At the r2SCAN level, Bi2O2(SO4) (space group P21/c) shows a bulk modulus K of 39 GPa.